Calculated properties

orthorhombic Ba₃GaS₄Cl (space group Pnma), T = 300 K by r²SCAN+rVV10 -> phonon thermal conductivity 0.81 W/(m K), isotopically pure lattice thermal conductivity 0.82 W/(m K), lattice thermal conductivity including grain-boundary scattering (100 nm grains) 0.67 W/(m K), thermal diffusivity of the lattice 0.57 mm²/s, C_V 1.42 MJ/(m³ K), heat-capacity-weighted anharmonic linewidth (% of frequency) 4.0
hexagonal NaNbS₂ (space group P6₃/mmc), T = 300 K by r2SCAN -> κ_L,a 19 W/(m K), b-direction phonon thermal conductivity k_ph 19 W/(m K), κ_lat (c axis) 4.7 W/(m K)
Rb2ZnGeSe4 (space group I-42m), at 300 K by r²SCAN+rVV10 -> phonon thermal conductivity 1.9 W/(m K), isotopically pure lattice thermal conductivity 1.9 W/(m K), lattice thermal conductivity including grain-boundary scattering (100 nm grains) 1.5 W/(m K), thermal diffusivity of the lattice 1.3 mm²/s, C_V 1.44 MJ/(m³ K), heat-capacity-weighted anharmonic linewidth (% of frequency) 2.2
orthorhombic YBO₃ (space group Cmcm), T = 300 K by r2SCAN -> phonon thermal conductivity 7.9 W/(m K), isotopically pure lattice thermal conductivity 7.9 W/(m K), lattice thermal conductivity including grain-boundary scattering (100 nm grains) 4.7 W/(m K), thermal diffusivity of the lattice 3.3 mm²/s, C_V 2.39 MJ/(m³ K), heat-capacity-weighted anharmonic linewidth (% of frequency) 1.6